First-principles data

rVV10 run on Ta2MoIr [Fm-3m] finished: lowest zone-centre optic mode frequency (negative when imaginary) = 133.0 cm⁻¹
GGA-PBEsol run on rhombohedral Ta3MoO6 [R3], on the lattice of V3MoO6 finished: lowest zone-centre optic mode frequency (negative when imaginary) = -69.04 cm⁻¹
HSE06 run on cubic ZnPd2Cu [Fm-3m], on the lattice of MgPd2Cu finished: lowest zone-centre optic mode frequency (negative when imaginary) = 135.9 cm⁻¹
GGA-PBEsol run on hexagonal Sc2PBi [P63/mmc] finished: lowest zone-centre optic mode frequency (negative when imaginary) = 51.72 cm⁻¹
HSE06 run on monoclinic B3AlN3As [Cm] finished: lowest zone-centre optic mode frequency (negative when imaginary) = 203.0 cm⁻¹
r²SCAN run on monoclinic YScN2 [C2/m] finished: lowest zone-centre optic mode frequency (negative when imaginary) = 81.42 cm⁻¹
GGA-PBEsol run on InGa2P3 [Imm2] finished: lowest zone-centre optic mode frequency (negative when imaginary) = 75.97 cm⁻¹, lattice thermal conductivity at room temperature, averaged over x, y and z = 44.68 W/mK, directionally averaged lattice thermal conductivity at room temperature without isotope scattering = 46.33 W/mK
GGA-PBEsol run on orthorhombic Cs2AuAs [Cmcm], +1.5% biaxial strain in the (001) plane finished: lowest zone-centre optic mode frequency (negative when imaginary) = 33.67 cm⁻¹
r2SCAN+D3(BJ) run on monoclinic CuF3 [C2/m], -0.8% biaxial strain in the (001) plane finished: lowest zone-centre optic mode frequency (negative when imaginary) = 165.8 cm⁻¹
r2SCAN+D3(BJ)-ATM run on monoclinic MgCdHg2Te4 [Pm] finished: lowest zone-centre optic mode frequency (negative when imaginary) = 17.59 cm⁻¹
PET-MAD-S 1.6 (machine-learned potential) run on Hg5SSe4 [I-4m2] finished: lowest zone-centre optic mode frequency (negative when imaginary) = 18.04 cm⁻¹
HSE06 run on rhombohedral Nb2WB6 [R-3m] finished: lowest zone-centre optic mode frequency (negative when imaginary) = 108.7 cm⁻¹
PET-MAD-S 1.6 (machine-learned potential) run on hexagonal BaAuSn [P63/mmc], +1.5% biaxial strain in the (11-20) plane, other dimensions held finished: lowest zone-centre optic mode frequency (negative when imaginary) = 41.25 cm⁻¹
HISS run on triclinic RbSeO4 [P-1], on the lattice of KSeO4 finished: lowest zone-centre optic mode frequency (negative when imaginary) = 45.24 cm⁻¹
r²SCAN run on tetragonal PdPtNi2GeSi [P4mm], -1.6% uniaxial strain along [110] finished: lowest zone-centre optic mode frequency (negative when imaginary) = 88.31 cm⁻¹
rVV10 run on InSe [C2/m] finished: lowest zone-centre optic mode frequency (negative when imaginary) = 35.71 cm⁻¹
Stillinger-Weber (force field) run on Hg3ZnSeTe3 [Pmm2] finished: lowest zone-centre optic mode frequency (negative when imaginary) = 39.80 cm⁻¹
SevenNet-0 (machine-learned potential) run on tetragonal Pd5In2Cu [I4/mmm] finished: lowest zone-centre optic mode frequency (negative when imaginary) = 42.66 cm⁻¹
r²SCAN run on tetragonal Cd5S4Te [I-4m2] finished: lowest zone-centre optic mode frequency (negative when imaginary) = 30.68 cm⁻¹, lattice thermal conductivity at room temperature, averaged over x, y and z = 4.722 W/mK, lattice thermal conductivity κ_⊥ (normal to c) at room temperature = 5.490 W/mK, directionally averaged lattice thermal conductivity at room temperature without isotope scattering = 4.841 W/mK
HSE06+D3 run on orthorhombic AuS2Cl [C2221] finished: lowest zone-centre optic mode frequency (negative when imaginary) = 45.15 cm⁻¹
MACE-MPA-0 (machine-learned potential) run on rhombohedral Cs3Li3As2 [R-3m] finished: lowest zone-centre optic mode frequency (negative when imaginary) = 29.73 cm⁻¹
rVV10 run on orthorhombic InSbS3 [Cmc21], +1.2% uniaxial strain along [010] finished: lowest zone-centre optic mode frequency (negative when imaginary) = 21.29 cm⁻¹
GGA-PBEsol run on tetragonal Al2Se5 [I4/m], +1% biaxial strain in the (001) plane, other dimensions held finished: lowest zone-centre optic mode frequency (negative when imaginary) = 98.76 cm⁻¹, average ε_∞ = 9.916, orientationally averaged refractive index in the long-wavelength limit = 3.149, extraordinary minus ordinary refractive index = -0.776
MACE-MPA-0 (machine-learned potential) run on cubic MgAuPdZn [F-43m] finished: lowest zone-centre optic mode frequency (negative when imaginary) = 87.67 cm⁻¹
PET-OMat-S (machine-learned potential) run on monoclinic Be2Ge2P3As [C2] finished: lowest zone-centre optic mode frequency (negative when imaginary) = 122.3 cm⁻¹
MACE-MPA-0 (machine-learned potential) run on Ga5In3N8 [P3m1] finished: lowest zone-centre optic mode frequency (negative when imaginary) = 39.78 cm⁻¹
GGA-PBEsol run on BaPbCdO2Br2 [Cm] finished: lowest zone-centre optic mode frequency (negative when imaginary) = 55.08 cm⁻¹, average ε_∞ = 4.751, orientationally averaged refractive index in the long-wavelength limit = 2.180
MACE-MPA-0 (machine-learned potential) run on monoclinic K2Li2PbO4 [C2/m] finished: lowest zone-centre optic mode frequency (negative when imaginary) = 59.85 cm⁻¹
PET-OMat-S (machine-learned potential) run on tetragonal TaZnAl [P4/nmm] finished: lowest zone-centre optic mode frequency (negative when imaginary) = 91.25 cm⁻¹
MACE-MPA-0 (machine-learned potential) run on monoclinic PdCuO2 [C2/m] finished: lowest zone-centre optic mode frequency (negative when imaginary) = 96.13 cm⁻¹
GGA-PBEsol run on tetragonal Cs2NbF4 [I4/mmm] finished: lowest zone-centre optic mode frequency (negative when imaginary) = 31.15 cm⁻¹
PET-OMat-S (machine-learned potential) run on rhombohedral LuScB2O6 [R-3], +1% uniaxial strain along [0001] finished: lowest zone-centre optic mode frequency (negative when imaginary) = 134.2 cm⁻¹